Relaxed structures from a DFT study of Al on Si's site next to Al on Si's site in HfSiO4 (I41/amd)

They can include metastable forms, forms that only their symmetry keeps from distorting, and reference structures, such as a clean host or a free molecule. Many lattices were held, and may come from another functional. Learned potentials proposed many of the starting structures, and made any amorphous part.

A supercell with the defect (2 Al, 30 Hf, 120 O and 28 Si atoms, charge -1, net moment 1 μB), relaxed in HSE06:
180
Lattice="9.8718 3.2906 8.9562 3.2906 -9.8718 -8.9562 -3.2906 9.8718 -8.9562" pbc="T T T"
O -0.004 0.436 -16.749
Si 0.002 1.648 -15.669
O 1.21 -1.642 -15.269
O 1.211 1.653 -14.587
Hf 3.316 1.638 -14.153
O 3.281 -0.432 -13.767
O -0.007 3.724 -13.099
Si 3.293 -1.644 -12.694
Hf 0.004 1.649 -12.694
O 2.082 -4.928 -12.279
O 2.073 1.647 -12.261
O 4.504 1.65 -12.211
O 2.089 -1.65 -11.601
O 4.525 -1.599 -11.626
Si 3.292 -4.933 -11.193
Si 3.275 1.651 -11.168
Hf -0.005 4.935 -11.202
O 0.006 0.439 -10.787
O 6.58 0.424 -10.771
O 0.003 2.863 -10.785
O 6.582 2.879 -10.76
O 3.286 -6.144 -10.11
O 3.31 -3.713 -10.12
O 3.271 0.433 -10.092
O 3.27 2.866 -10.091
Hf 3.296 -8.223 -9.697
Hf 3.283 -1.639 -9.695
Si 0.003 1.65 -9.704
Si 6.581 1.639 -9.701
Hf 3.287 4.949 -9.691
O 5.363 -1.659 -9.276
O 1.223 -1.636 -9.283
O -1.216 4.93 -9.294
O 1.207 4.936 -9.296
O 5.371 4.947 -9.291
O 5.362 -4.974 -8.597
O 1.213 1.644 -8.618
O 5.365 1.645 -8.618
O 7.795 1.646 -8.617
O -1.222 8.227 -8.637
Hf 3.289 -4.937 -8.201
Si 6.58 -1.654 -8.197
Hf 3.288 1.648 -8.2
Si -0.002 4.932 -8.211
Si 6.584 4.938 -8.211
O 3.29 -7.012 -7.796
O 3.289 -2.86 -7.799
O 3.291 -0.433 -7.794
O 3.29 3.714 -7.783
O 3.286 6.136 -7.813
O 6.581 -2.869 -7.122
O 6.581 -0.434 -7.128
O 0.007 3.72 -7.13
O 6.576 3.722 -7.134
O -0.016 6.144 -7.134
O 6.597 6.149 -7.134
Hf 0.023 8.23 -6.754
Hf 6.587 -4.951 -6.7
Si 3.286 -1.649 -6.716
Hf -0.004 1.644 -6.716
Hf 6.58 1.648 -6.716
Si 3.289 4.94 -6.717
O 2.02 8.216 -6.411
O 4.56 8.215 -6.412
O 2.08 -4.941 -6.314
O 4.508 -4.937 -6.296
O 2.075 1.642 -6.305
O 4.504 1.642 -6.304
O 8.653 1.653 -6.302
O 4.507 -1.651 -5.646
O 2.077 -1.647 -5.636
O 8.659 -1.639 -5.646
O 8.655 4.935 -5.639
O 2.078 4.952 -5.632
O 4.503 4.952 -5.637
Al 3.29 8.086 -5.288
Si 3.285 -4.939 -5.229
Hf 6.582 -1.648 -5.226
Si 3.289 1.643 -5.224
Si 9.875 1.654 -5.23
Hf 0.006 4.943 -5.225
Hf 6.578 4.945 -5.23
O 6.58 -6.15 -4.799
O 6.584 -3.725 -4.809
O 0.004 0.438 -4.803
O 6.58 0.433 -4.815
O 0.002 2.865 -4.81
O 6.58 2.862 -4.819
O 0.012 7.008 -4.806
O 6.568 7.012 -4.812
O 9.877 -3.694 -4.153
O 3.29 0.425 -4.153
O 9.877 0.44 -4.154
O 3.282 -3.726 -4.148
O 3.287 2.854 -4.146
O 9.88 2.865 -4.146
O 3.29 9.47 -4.122
O 3.288 6.963 -4.005
Si 6.581 -4.934 -3.723
Hf 3.282 -1.649 -3.747
Hf 9.877 -1.63 -3.745
Si 6.582 1.649 -3.732
Si 0.003 1.653 -3.727
Hf 3.291 4.937 -3.702
Si 6.575 8.231 -3.741
O 5.363 -1.665 -3.342
O 7.799 -1.658 -3.342
O 1.21 -1.646 -3.313
O 1.215 4.923 -3.312
O 5.368 4.938 -3.329
O 7.8 4.956 -3.334
O 5.361 1.65 -2.664
O 7.807 1.654 -2.669
O 5.342 8.274 -2.674
O 5.362 -4.936 -2.65
O 7.797 -4.934 -2.646
O 1.215 1.651 -2.645
O 7.78 8.22 -2.649
Si 6.58 -1.656 -2.263
Si 6.585 4.949 -2.256
Hf 9.874 -4.912 -2.231
Hf 3.298 1.638 -2.242
Hf 9.868 1.655 -2.243
Hf 3.289 8.173 -2.191
O 3.268 -0.436 -1.852
O 9.895 -0.421 -1.853
O 3.264 -2.866 -1.849
O 9.897 -2.849 -1.848
O 3.288 3.708 -1.818
O 3.285 6.129 -1.755
O 6.582 -2.869 -1.186
O 6.582 -0.426 -1.226
O 6.589 3.731 -1.198
O 6.564 6.165 -1.178
O 6.598 10.302 -1.139
Si 3.272 -1.65 -0.773
Si 9.891 -1.633 -0.772
Hf 6.583 1.644 -0.721
Si 3.286 4.898 -0.713
Hf 6.586 8.226 -0.736
O 4.486 1.644 -0.352
O 8.68 1.653 -0.359
O 11.089 -4.929 -0.335
O 2.07 1.65 -0.324
O 4.505 8.213 -0.322
O 4.495 -1.655 0.273
O 8.67 -1.646 0.274
O 11.1 -1.631 0.313
O 8.662 4.95 0.328
O 4.501 4.912 0.356
Hf 6.581 -1.606 0.716
Si 9.87 1.655 0.747
Hf 6.583 4.896 0.723
Si 3.293 1.645 0.75
Hf 6.585 11.521 0.756
O 6.583 0.4 1.042
O 6.586 2.901 1.075
O 6.588 7.014 1.154
O 6.582 9.442 1.16
O 3.292 0.432 1.824
O 9.869 0.441 1.821
O 3.308 2.853 1.84
O 9.856 2.867 1.829
Hf 9.848 -1.636 2.203
Al 6.581 1.63 2.248
Si 6.585 8.223 2.234
O 5.367 4.941 2.661
O 7.802 4.942 2.654
O 7.798 8.231 3.317
O 5.336 1.628 3.452
O 7.826 1.632 3.45
Si 6.586 4.967 3.725
Hf 9.843 1.644 3.758
O 9.878 -0.429 4.141
O 6.586 3.775 4.833
Hf 6.58 1.747 5.237
O 8.654 1.649 5.698
O 8.66 4.944 6.309
Si 9.884 1.646 6.741
O 9.888 2.864 7.815
